Computed values

## Ta4NbTiC3 (space group P3m1)
MACE-MPA-0 (machine-learned potential) results
shear modulus (Hill average): 103.7 GPa
Young's modulus (Hill average): 273.1 GPa
elastic constant C11: 441.9 GPa
elastic constant C12: 153.7 GPa
elastic constant C13: 152.5 GPa
elastic constant C33: 438.5 GPa

## YOs$_{2}$GeAs (space group I4mm)
MACE-MPA-0 (machine-learned potential) results
shear modulus (Hill average): 54.96 GPa
Young's modulus (Hill average): 146.2 GPa
elastic constant C11: 224.8 GPa
elastic constant C12: 74.25 GPa
elastic constant C13: 117.7 GPa
elastic constant C33: 226.4 GPa

## Sn$_{3}$SSe$_{2}$ (space group C2/c)
PBEsol results
shear modulus (Hill average): 31.16 GPa
Young's modulus (Hill average): 79.11 GPa
Poisson's ratio (Hill average): 0.269
longitudinal speed of sound in a polycrystal: 4.073 km/s
transverse speed of sound in a polycrystal: 2.288 km/s
elastic Debye temperature: 257.9 K

## AuRhO2 (space group R-3m)
PET-OMAD-S (machine-learned potential) results
shear modulus (Hill average): 45.12 GPa
Young's modulus (Hill average): 125.1 GPa
elastic constant C11: 221.3 GPa
elastic constant C12: 129.0 GPa
elastic constant C13: 163.1 GPa
elastic constant C33: 363.3 GPa

## Pd$_{6}$AgAu$_{3}$Sb$_{2}$ (space group Cm)
PET-MAD-S 1.6 (machine-learned potential) results
shear modulus (Hill average): 31.38 GPa
Young's modulus (Hill average): 86.91 GPa
Poisson's ratio (Hill average): 0.385
longitudinal speed of sound in a polycrystal: 3.608 km/s
transverse speed of sound in a polycrystal: 1.560 km/s
elastic Debye temperature: 204.2 K

## Rh$_{4}$Ni (space group Immm)
MACE-MPA-0 (machine-learned potential) results
shear modulus (Hill average): 121.8 GPa
Young's modulus (Hill average): 317.3 GPa
Poisson's ratio (Hill average): 0.302
longitudinal speed of sound in a polycrystal: 6.127 km/s
transverse speed of sound in a polycrystal: 3.263 km/s
elastic Debye temperature: 454.2 K

## NiPdIn4 (space group P4/mmm)
SevenNet-0 (machine-learned potential) results
shear modulus (Hill average): 14.50 GPa
Young's modulus (Hill average): 40.82 GPa
elastic constant C11: 92.74 GPa
elastic constant C12: 61.47 GPa
elastic constant C13: 65.43 GPa
elastic constant C33: 97.26 GPa

## Lu$_{2}$NO (space group R-3m)
MACE-MPA-0 (machine-learned potential) results
shear modulus (Hill average): 116.9 GPa
Young's modulus (Hill average): 285.6 GPa
elastic constant C11: 301.2 GPa
elastic constant C12: 84.35 GPa
elastic constant C13: 104.8 GPa
elastic constant C33: 354.8 GPa

## SrZrN$_{2}$ (space group R-3m)
r2SCAN results
shear modulus (Hill average): 117.0 GPa
Young's modulus (Hill average): 283.0 GPa
elastic constant C11: 326.0 GPa
elastic constant C12: 84.70 GPa
elastic constant C13: 72.35 GPa

## Na$_{2}$CdS$_{2}$ (space group P3m1)
PET-OMAD-S (machine-learned potential) results
shear modulus (Hill average): 15.94 GPa
Young's modulus (Hill average): 41.19 GPa
elastic constant C11: 68.00 GPa
elastic constant C12: 34.83 GPa
elastic constant C13: 19.55 GPa
elastic constant C33: 36.08 GPa

## ZrTi$_{2}$Pd (space group P4/mmm)
EAM (force field) results
remark: doubtful: it relaxed to a cell whose proportions differ from the given one's by over 8%
shear modulus (Hill average): 27.33 GPa
Young's modulus (Hill average): 76.66 GPa
elastic constant C11: 135.9 GPa
elastic constant C12: 130.4 GPa
elastic constant C13: 125.5 GPa
elastic constant C33: 144.7 GPa

## Cd2PbHgSTe3 (space group Pm)
PET-OMAD-S (machine-learned potential) results
shear modulus (Hill average): 6.54 GPa
Young's modulus (Hill average): 18.59 GPa
highest zone-centre vibration of the computed cell: 257.9 cm⁻¹
Poisson's ratio (Hill average): 0.421
longitudinal speed of sound in a polycrystal: 2.756 km/s
transverse speed of sound in a polycrystal: 1.018 km/s

## RbScSe$_{2}$ (space group R-3m)
PET-OMAD-S (machine-learned potential) results
shear modulus (Hill average): 24.98 GPa
Young's modulus (Hill average): 62.57 GPa
elastic constant C11: 75.31 GPa
elastic constant C12: 23.00 GPa
elastic constant C13: 25.22 GPa
elastic constant C33: 82.13 GPa

## GeSi7C8 (space group R3m)
PET-OMat-S+D3(BJ) (machine-learned potential) results
shear modulus (Hill average): 182.2 GPa
Young's modulus (Hill average): 426.6 GPa
elastic constant C11: 482.0 GPa
elastic constant C12: 108.8 GPa
elastic constant C13: 56.32 GPa
elastic constant C33: 534.4 GPa

## V$_{4}$PdSi$_{5}$ (space group P4/mmm)
PET-MAD-S 1.6 (machine-learned potential) results
remark: doubtful: the cell is unstable against strain in DFT
shear modulus (Hill average): 34.46 GPa
Young's modulus (Hill average): 96.51 GPa
elastic constant C11: 190.0 GPa
elastic constant C12: 177.4 GPa
elastic constant C13: 113.6 GPa
elastic constant C33: 264.5 GPa

## W$_{2}$Rh (space group Fd-3m)
SevenNet-l3i5 (machine-learned potential) results
shear modulus (Hill average): 103.4 GPa
Young's modulus (Hill average): 281.3 GPa
elastic constant C11: 421.7 GPa
elastic constant C12: 290.7 GPa
elastic constant C44: 140.5 GPa
Poisson's ratio (Hill average): 0.360